DFT results

We ran r2SCANh on SnF$_{3}$ (space group C2/c) and found that its calculated largest energy gap near the Fermi level is 4.915 eV and its calculated gap between the highest occupied and lowest unoccupied levels is 4.915 eV.